formula	system	functional	remark	result
Si(110) with one H on every top Si atom after H→Cl exchange of 9.6 per nm²	reaction H(surface) + 1/2 Cl2(g) → Cl(surface) + 1/2 H2(g), 1.25 nm² surface cell	HSE06//r2SCAN+rVV10	r2SCAN+rVV10 missed its lab check on metals	average reaction energy from zero to this coverage -1.35 eV
initially bare Cu(100), after adsorbing 1.0 Cl per nm²	reaction 1/2 Cl2(g) → Cl(surface), 1.01 nm² cell	r2SCAN+rVV10	this method missed its lab check	average reaction energy from zero to this coverage -2.48 eV
Br-substituted m-HfO2(-111), initially bare, with 6.9 O per nm² removed and 2 Br added for each	reaction O(surface) + 2 HBr(g) → 2 Br(surface) + H2O(g), 1.31 nm² surface cell	RPA@PBEsol//r2SCAN+rVV10	not checked against measurements; a rebuilt layer, which a real surface needn't reach	average reaction energy from zero to this coverage -0.49 eV
initially clean Al(111) after adsorption of 4.8 N atoms per nm²	reaction 1/2 N2(g) → N(surface), 0.83 nm² surface cell	rev-vdW-DF2//r2SCAN+rVV10	r2SCAN+rVV10 missed its lab check; a rebuilt layer, which a real surface needn't reach	average reaction energy from zero to this coverage -1.59 eV; ΔEr averaged over the coverage interval starting at 3.6 nm⁻² and ending at this coverage -1.69 eV